| crystal | symmetry | method | remark | ΔH_f [eV per atom] |
|---|---|---|---|---|
| BaSrC2O6 | P21/m | DFT-HSE06 | - | -2.36 |
| Au2Ni3Sn2 | R-3m | AM05 | - | -0.16 |
| monoclinic Cs2NiPdCoS4 | C2/m | MACE-MPA-0 (machine-learned potential) | doubtful: it relaxed to a cell whose proportions differ from the given one's by over 8% | -0.72 |
| monoclinic Li2Ga2S2TeSe | C2 | r2SCAN-L | - | -0.99 |